Simulation summary

At the HSE06@PBE level, ordered Hf0.75Zr0.25O2 (Amm2) shows a computed maximum gap around the Fermi energy of 6.393 eV and a computed HOMO-LUMO gap of 6.393 eV.